DFT results

## isolated slab with 5 metal-atom layers built from bulk ferroelectric Pca21 ZrO2 in the (111) orientation, peroxide-type oxygen adsorption on both sides, 4 O per side per 46 Å² cell, polar c-axis
r2SCAN+rVV10 results
remark: not checked against measurements; includes the effect of the field from its faces' net charge
excess stress per surface in the direction of the 7.17 Å cell edge (positive values tensile): -1.29 N/m
excess stress per surface transverse to the 7.17 Å cell edge (positive values tensile): -0.72 N/m
absolute excess shear stress per surface along the 7.17 Å lattice vector: 0.59 N/m